Calculated properties

Os/Ru(101̄0) (single adatom) | transition-state theory on r²SCAN+rVV10 with PBEsol's prefactor (remark: this method missed its lab check on barriers; the program warned about an electronic state; functionals disagree on its spin; the slab's magnetism may be an artefact; the prefactor is assumed, and may be tenfold off) | per-path rate constant for adatom exchange with a surface atom at 25 °C 6.2e-15 s⁻¹ | per-path rate constant for adatom exchange with a surface atom at 100 °C 1.4e-09 s⁻¹ | per-path rate constant for adatom exchange with a surface atom at 250 °C 0.0018 s⁻¹ | per-path rate constant for adatom exchange with a surface atom at 400 °C 4.4 s⁻¹
single adatom of Co on Cu(100) with one quarter of its top-layer sites taken by Bi | transition-state theory on PBEsol with r²SCAN+rVV10's prefactor (remark: not checked against measurements; the adatom is metastable, as it's lower once it enters or rearranges the surface; the added element's arrangement is assumed; the prefactor is assumed, and may be tenfold off; only a scale, as the barrier is under 3 kT) | per-path rate constant for adatom exchange with a surface atom at 250 °C 2.4e+11 s⁻¹ | per-path rate constant for adatom exchange with a surface atom at 400 °C 4.3e+11 s⁻¹
single adatom of Co on Ta(110) with one quarter of its top-layer sites taken by Cr | transition-state theory on r²SCAN+rVV10 with PBEsol's prefactor (remark: not checked against measurements; functionals disagree on its spin; the added element's arrangement is assumed; the prefactor is assumed, and may be tenfold off) | per-path rate constant for adatom exchange with a surface atom at 25 °C 4.1e-06 s⁻¹ | per-path rate constant for adatom exchange with a surface atom at 100 °C 0.016 s⁻¹ | per-path rate constant for adatom exchange with a surface atom at 250 °C 190 s⁻¹ | per-path rate constant for adatom exchange with a surface atom at 400 °C 34000 s⁻¹
In/Pt(100) (single adatom) | transition-state theory on r²SCAN+rVV10 (remark: this method missed its lab check on barriers; the prefactor is assumed, and may be tenfold off) | per-path rate constant for adatom exchange with a surface atom at 25 °C 37 s⁻¹ | per-path rate constant for adatom exchange with a surface atom at 100 °C 6100 s⁻¹ | per-path rate constant for adatom exchange with a surface atom at 250 °C 2.1e+06 s⁻¹ | per-path rate constant for adatom exchange with a surface atom at 400 °C 5.4e+07 s⁻¹
Pt/Ir(110) (single adatom) | transition-state theory on r²SCAN+rVV10 with PBEsol's prefactor (remark: this method missed its lab check on barriers; the program warned about an electronic state; the slab's magnetism may be an artefact; the prefactor is assumed, and may be tenfold off) | per-path rate constant for adatom exchange with a surface atom at 25 °C 1.3e-08 s⁻¹ | per-path rate constant for adatom exchange with a surface atom at 100 °C 0.00014 s⁻¹ | per-path rate constant for adatom exchange with a surface atom at 250 °C 5.4 s⁻¹ | per-path rate constant for adatom exchange with a surface atom at 400 °C 1900 s⁻¹